## oxygen vacancy close to the Si(001)–SiO2 interface in structural model 3, 5.7 Å into the amorphous SiO2 from interface 1, total charge 0, reaction: Si-Si + H2O → Si-OH + H-Si
HSE results
remark: one path at one site in one model; not checked against measurements
barrier for the forward reaction: 1.24 eV
reverse reaction barrier: 3.11 eV
reaction energy, ΔE: -1.87 eV

## O-vacancy center near the interface of a nitrided SiO2 gate dielectric on polar-oriented 4H-SiC, 0.4 Å into the amorphous SiO2 from interface 1, the Si face, (0001), of 4H-SiC against nitrided SiO2, total charge 0, reaction: Si-Si + NH3 → Si-NH2 + H-Si
r²SCAN results
remark: one path at one site in one model; an end point may not be fully relaxed; may include a change elsewhere in the stack; the path dips below its start; not checked against measurements
barrier for the forward reaction: 0.65 eV
reaction energy, ΔE: -0.71 eV

## near-interface Si dangling bond (back bonds: 2 Si, 1 O) in HfSiO4 on Si(001), 0.7 Å into the Si from interface 1, the upper (001) face of Si against HfSiO4, total charge 0, reaction: among the atoms of Si• + HCl, a step that breaks O-Hf and O-H and forms Si-H and Si-Cl
r²SCAN results
remark: one path at one site in one model; a more direct path may be much lower; the start was held apart, and is no minimum; not checked against measurements
barrier for the forward reaction: 0.40 eV